## bare Cu(111), reaction [C5H4N]* + Hf(NEtMe)4 → NEtMe* + [C5H4N]Hf(NEtMe)3* (Hf(NEtMe)4 = tetrakis(ethylmethylamido)hafnium) at a full inhibitor layer of pyridine (bound by pyridine → C5H4N* + ½ H2; 4.7 per nm²), less one molecule per cell,, 1.48 nm² cell, gas at 10 Pa
transition-state theory on rev-vdW-DF2//r²SCAN+rVV10 results
remark: not checked against measurements; a surface atom is drawn up, over an unknown barrier; from a constrained structure, not a true saddle; with estimated vibrations
log10 of the forward rate constant from the adsorbed state (s⁻¹) at 250 °C: -14.7

## non-crystalline SiO$_2$ with 4.1 surface OH groups per square nanometer, reaction [C2H3O2]* + AlMe3 → Me* + [C2H3O2]AlMe2 (AlMe3 = trimethylaluminium) at a full inhibitor layer of acetic acid (bound by AcOH + OH* → C2H3O2* + H2O; 3.4 per nm²), less one molecule per cell,, 1.45 nm² surface unit cell, gas-phase pressure of 10 Pa
transition-state theory on HSE06-D3(BJ)//r²SCAN+rVV10 results
remark: not checked against measurements; from a constrained structure, not a true saddle; one patch of a glass that a learned potential made; the slab has a lower form; with estimated vibrations
log10 of the forward rate constant from the adsorbed state (s⁻¹) at 250 °C: 2.0

## bare ruthenium(0001), reaction HfCp(NMe2)3 → Hf(C5H5)(NMe2)2* + NMe2* (HfCp(NMe2)3 = (cyclopentadienyl)tris(dimethylamido)hafnium) at a full inhibitor layer of acetylacetone (enol) (bound by Hacac → C5H7O2* + ½ H2; 2.5 per nm²), 1.57 nm² surface unit cell, gas-phase pressure of 10 Pa
transition-state theory on rev-vdW-DF2//r²SCAN+rVV10 results
remark: not checked against measurements; an unconfirmed saddle; the inhibitors move aside, over an unknown barrier; with estimated vibrations
log10 of the forward rate constant from the adsorbed state (s⁻¹) at 250 °C: -17.3

## non-crystalline HfO$_2$ with 6.7 surface OH groups per square nanometer, reaction O-H* + Hf(OtBu)4 → O-Hf(OtBu)3* + tBuOH (Hf(OtBu)4 = tetrakis(tert-butoxo)hafnium) at a full inhibitor layer of acetylacetone (enol) (bound by Hacac + OH* → C5H7O2* + H2O; 3.3 per nm²), 1.19 nm² surface unit cell, gas-phase pressure of 10 Pa
transition-state theory on HSE06-D3(BJ)//r²SCAN+rVV10 results
remark: not checked against measurements; crowded by its periodic images; from a constrained structure, not a true saddle; one patch of a glass that a learned potential made; with estimated vibrations
log10 of the forward rate constant from the adsorbed state (s⁻¹) at 250 °C: -31.8

## bare molybdenum(110), reaction Ru(tmm)(CO)3 → Ru(tmm)(CO)2* + CO* (Ru(tmm)(CO)3 = tricarbonyl(trimethylenemethane)ruthenium) at a full inhibitor layer of butylphosphonic acid (bound by BuPO3H2 → PC4H10O3* + ½ H2; 5.9 per nm²), 1.54 nm² surface unit cell, gas-phase pressure of 10 Pa
transition-state theory on optB88-vdW//r²SCAN+rVV10 results
remark: not checked against measurements; a surface atom is drawn up, over an unknown barrier; from a constrained structure, not a true saddle; its electronic state is in doubt; the inhibitors move aside, over an unknown barrier; with estimated vibrations
log10 of the forward rate constant from the adsorbed state (s⁻¹) at 250 °C: -85.7

## NH$_2$/NH-terminated amorphous Si$_3$N$_4$ (4.3 NH$_2$/nm², 4.3 NH/nm²), reaction [CH3O3S]* + Ru(EtCp)2 → EtCp* + [CH3O3S]Ru(EtCp) (Ru(EtCp)2 = bis(ethylcyclopentadienyl)ruthenium) at a full inhibitor layer of methanesulfonic acid (bound by MeSO3H + NH2* → CH3SO3* + NH3; 3.4 per nm²), 1.16 nm² surface unit cell, gas-phase pressure of 10 Pa
transition-state theory on HSE06-D3(BJ)//r²SCAN+rVV10 results
remark: not checked against measurements; from a constrained structure, not a true saddle; its edge-sharing tetrahedra may be unusually reactive; one patch of a glass that a learned potential made; the slab has a lower form; with estimated vibrations
log10 of the forward rate constant from the adsorbed state (s⁻¹) at 250 °C: -45.2

## bare tungsten(110), reaction AlMe2(OiPr) → AlC4H10O* + CH3* (AlMe2(OiPr) = isopropoxodimethylaluminium) at a full inhibitor layer of acetylacetone (enol) (bound by Hacac → C5H7O2* + ½ H2; 2.7 per nm²), less one molecule per cell,, 1.48 nm² surface unit cell, gas-phase pressure of 10 Pa
transition-state theory on optB88-vdW//r²SCAN+rVV10 results
remark: not checked against measurements; from a constrained structure, not a true saddle; with estimated vibrations
log10 of the forward rate constant from the adsorbed state (s⁻¹) at 250 °C: 12.6
common logarithm of the rate coefficient for the reverse process (per second) at 250 °C: 9.8
log10 of the site-normalized forward reaction rate in s⁻¹ at 250 °C, treating the reaction as irreversible: 4.3

## adsorbate-free amorphous Al$_2$O$_3$, reaction O-[C4H12NSi]* + MoO2Cl2 → O-MoOCl2(O[C4H12NSi])* at a full inhibitor layer of (dimethylamino)trimethylsilane (bound by SiMe3(NMe2) → SiC4H12N* + CH3*; 0.9 per nm²), 1.11 nm² surface unit cell, gas-phase pressure of 10 Pa
transition-state theory on rev-vdW-DF2//r²SCAN+rVV10 results
remark: not checked against measurements; an unconfirmed saddle; one patch of a glass that a learned potential made; with estimated vibrations
log10 of the forward rate constant from the adsorbed state (s⁻¹) at 400 °C: -7.2